Simulation summary

Within HSE06 on r2SCAN geometries, tin-doped InAs (F-43m) with a dopant concentration of 5.6×10²⁰ atoms/cm³ (3.12% of the arsenic replaced) (without spin-orbit coupling, r2SCAN+rVV10 cell size and shape kept as before doping, periodically spaced neutral dopants) (remark: not checked against measurements) is found to have a hole–dopant coupling strength (RMS matrix element × cell volume, Δk = 0.52 Å⁻¹, 0.24 eV from the VBM) of 170 eV Å³.
Within DFT (r2SCAN), Cd-doped GaSb (F-43m, 6.25% of Ga sites substituted, 1.1×10²¹ cm⁻³) (without spin-orbit coupling, r2SCAN+rVV10 cell size and shape kept as before doping, periodically spaced neutral dopants) (remark: not checked against measurements) is found to have a hole–dopant coupling strength (RMS matrix element × cell volume, Δk = 0.73 Å⁻¹, 0.32 eV from the VBM) of 100 eV Å³.